amorphous oxide of Ga and Zn in the atomic ratio 2:1, Ga atom (bonded to 4 O; 3.94 Å from the defect) at an O vacancy (charge 0; the missing O was bonded to 2 Ga and 1 Zn; nearest metals Ga at 1.4 Å, Ga at 1.7 Å, Zn at 2.1 Å, Ga at 3.5 Å and Ga at 3.8 Å) by HSE06 on r2SCAN geometries (remark: such values missed their lab check; a learned potential made the glass) -> quadrupole coupling C_Q of ⁷¹Ga 25.1 MHz
amorphous oxide of Ga and Zn in the atomic ratio 1:1, Ga atom (bonded to 4 O at 1.84 to 1.89 Å), defect-free, quenched sample 3 by HSE06 on r2SCAN geometries (remark: such values missed their lab check; a learned potential made the glass) -> quadrupole coupling C_Q of ⁷¹Ga 11.1 MHz
amorphous In-Ga oxide (In:Ga = 1:2), Ga atom (with a share of the trapped electrons; neighbours O at 1.88, 1.96 and 2.00 Å; nearest metal In at 2.77 Å; 1.57 Å from the defect) at an O vacancy holding one H (charge -1; as H on metal; the missing O was bonded to 3 Ga; nearest metals Ga at 1.6 Å, In at 2.2 Å, Ga at 2.3 Å, Ga at 2.9 Å and Ga at 3.4 Å) by LAK on r2SCAN geometries (remark: such values missed their lab check; a learned potential made the glass; metals trap two of the electrons, and in HSE06 such forms are almost never as stable as charge +1) -> quadrupole coupling C_Q of ⁷¹Ga 24.8 MHz, field-gradient asymmetry η 0.73
amorphous oxide of Ga and Zn in the atomic ratio 1:2, Ga atom (bonded to 4 O; 2.92 Å from the defect) at interstitial H (charge +1; as a hydroxyl; nearest metals Zn at 2.4 Å, Ga at 2.4 Å, Zn at 2.5 Å, Zn at 2.7 Å and Ga at 2.9 Å) by r2SCAN (remark: such values missed their lab check; a learned potential made the glass) -> quadrupole coupling C_Q of ⁷¹Ga -12.7 MHz, field-gradient asymmetry η 0.68
amorphous oxide of In and Ga in the atomic ratio 1:5, Ga atom (bonded to 4 O; 2.32 Å from the defect) at interstitial H (charge +1; as a hydroxyl; nearest metals Ga at 2.3 Å, Ga at 2.5 Å, In at 2.8 Å, Ga at 2.8 Å and In at 3.3 Å) by HSE06 on r2SCAN geometries (remark: such values missed their lab check; a learned potential made the glass; includes a lasting rearrangement of the glass) -> quadrupole coupling C_Q of ⁷¹Ga -16.8 MHz
amorphous mixed oxide of indium, gallium and zinc in the atomic proportions 1:4:1, Ga atom (bonded to 5 O and 1 H; to 5 O without the defect; 1.83 Å from the defect) at interstitial H (charge -1; as H on metal; nearest metals Zn at 1.6 Å, Ga at 1.8 Å, Ga at 2.4 Å, Ga at 2.8 Å and Ga at 2.9 Å) by r2SCAN (remark: such values missed their lab check; a learned potential made the glass; usually not the lowest form at this charge; includes a lasting rearrangement of the glass) -> quadrupole coupling C_Q of ⁷¹Ga -11.0 MHz, field-gradient asymmetry η 0.52
am-Ga2O3, Ga atom (bonded to 4 O; 3.22 Å from the defect) at an O vacancy holding one H (charge +1; as H on metal; the missing O was bonded to 3 Ga; nearest metals Ga at 1.7 Å, Ga at 1.9 Å, Ga at 2.8 Å, Ga at 2.9 Å and Ga at 3.2 Å) by r2SCAN (remark: such values missed their lab check; a learned potential made the glass) -> quadrupole coupling C_Q of ⁷¹Ga 17.6 MHz, field-gradient asymmetry η 0.20
amorphous oxide of Ga and Zn in the atomic ratio 5:1, Ga atom (neighbours O at 1.81, 1.83 and 1.83 Å; H at 1.62 Å; nearest metal Ga at 2.93 Å; 1.62 Å from the defect) at an O vacancy holding one H (charge +1; as H on metal; the missing O was bonded to 3 Ga; nearest metals Ga at 1.6 Å, Ga at 1.9 Å, Ga at 2.3 Å, Ga at 3.2 Å and Ga at 3.6 Å) by HSE06 on r2SCAN geometries (remark: such values missed their lab check; a learned potential made the glass; includes a lasting rearrangement of the glass) -> quadrupole coupling C_Q of ⁷¹Ga -16.4 MHz, field-gradient asymmetry η 0.85
amorphous In-Ga-Zn oxide (In:Ga:Zn = 2:3:1), Ga atom (bonded to 4 O; 3.90 Å from the defect) at an O vacancy holding two H (charge 0; as two H on metals; the missing O was bonded to 2 In and 2 Ga; nearest metals Ga at 2.2 Å, In at 2.3 Å, In at 2.4 Å, Ga at 2.5 Å and In at 3.4 Å) by r2SCAN (remark: such values missed their lab check; a learned potential made the glass; the sign means little, as η is near 1) -> quadrupole coupling C_Q of ⁷¹Ga 15.4 MHz, field-gradient asymmetry η 0.97
amorphous mixed oxide of indium, gallium and zinc in the atomic proportions 1:2:1, Ga atom (bonded to 5 O; to 4 O without the defect; 3.84 Å from the defect) at an O vacancy with one H 3.5 Å away (charge -1; as H on metal; the missing O was bonded to 1 In and 2 Ga; the metals nearest to the vacant site are In at 1.5 Å, Ga at 1.7 Å, In at 2.6 Å, Ga at 2.9 Å and Ga at 3.2 Å) by LAK on r2SCAN geometries (remark: such values missed their lab check; a learned potential made the glass; metals trap two of the electrons, and in HSE06 such forms are almost never as stable as charge +1; the sign means little, as η is near 1) -> quadrupole coupling C_Q of ⁷¹Ga -11.5 MHz
amorphous oxide of In and Ga in the atomic ratio 1:1, Ga atom (bonded to 5 O; 3.83 Å from the defect) at an O vacancy (charge 0; the missing O was bonded to 2 In and 2 Ga; nearest metals In at 2.0 Å, Ga at 2.0 Å, Ga at 2.4 Å, In at 2.9 Å and In at 3.4 Å) by LAK on r2SCAN geometries (remark: such values missed their lab check; a learned potential made the glass) -> quadrupole coupling C_Q of ⁷¹Ga 10.7 MHz
amorphous oxide of In and Ga in the atomic ratio 2:1, Ga atom (bonded to 4 O; 2.77 Å from the defect) at an O vacancy with one H 2.6 Å away (charge -1; as H on metal; the missing O was bonded to 3 In and 1 Ga; the metals nearest to the vacant site are In at 1.7 Å, Ga at 2.2 Å, In at 2.2 Å, Ga at 2.5 Å and Ga at 3.5 Å) by LAK on r2SCAN geometries (remark: such values missed their lab check; a learned potential made the glass; metals trap two of the electrons, and in HSE06 such forms are almost never as stable as charge +1; the sign means little, as η is near 1) -> quadrupole coupling C_Q of ⁷¹Ga -14.7 MHz